CrMoO₃ [R3̄]
functional: r²SCAN+U
m_e*: 4.20 m_e

V4O3F9 [P1]
functional: r²SCAN+U
m_e*: 20.00 m_e

Ca₂MgMoN₄ [Pmn2₁]
functional: DFT-r2SCAN
m_e*: 2.20 m_e

PrNpO2I2 [P4mm]
functional: r²SCAN+rVV10
m_e*: 10.00 m_e

Rb₂Cd₂Te₂Se [C2/m]
functional: r²SCAN+rVV10
m_e*: 0.27 m_e

Y₃Fe₄GaO₁₂ [I4̄2d]
functional: r²SCAN+U
m_e*: 1.80 m_e

Li₂CaTa₂O₇ [I4/mmm]
functional: DFT-r2SCAN
m_e*: 0.46 m_e

Rb₃Pb₂MnF₉ [P3̄m1]
functional: r²SCAN+U
m_e*: 0.98 m_e

NiSb(PO₄)₂ [P2₁/m]
functional: r²SCAN+U
m_e*: 1.50 m_e

K3TaPo3Se [R3m]
functional: r²SCAN+rVV10
m_e*: 1.10 m_e

RbAgThS₃ [Cmcm]
functional: r²SCAN+rVV10
m_e*: 1.40 m_e

Zr₆O₁₁ [Pmm2]
functional: DFT-r2SCAN
m_e*: 1.80 m_e

BaY₂ZnS₅ [I4/mcm]
functional: DFT-r2SCAN
m_e*: 0.53 m_e

sodium lithium carbonate [P6̄]
functional: DFT-r2SCAN
m_e*: 0.68 m_e

Fr₃ThF₇ [Cm]
functional: DFT-r2SCAN
m_e*: 0.51 m_e

FrLiCdPo₂ [I4̄m2]
functional: r²SCAN+rVV10
m_e*: 0.11 m_e

LiCdMoF6 [P-31c]
functional: r²SCAN+U
m_e*: 0.61 m_e

RbMnAlTe₃ [Cmcm]
functional: r²SCAN+rVV10
m_e*: 0.37 m_e

Tl2IBr [P4/mmm]
functional: r²SCAN+rVV10
m_e*: 0.34 m_e

C₁₇H₂₀O₂ [P1̄]
functional: r²SCAN+rVV10
m_e*: 20.00 m_e

Rb₂WI₂Cl₄ [I4/mmm]
functional: r²SCAN+U+rVV10
m_e*: 2.80 m_e

MgAs2S4 [C2/m]
functional: r²SCAN+rVV10
m_e*: 0.38 m_e

SrMn(AsO4)2 [C2/m]
functional: r²SCAN+U
m_e*: 20.00 m_e

NdY₂In₃Se₆ [C2/m]
functional: r²SCAN+rVV10
m_e*: 0.71 m_e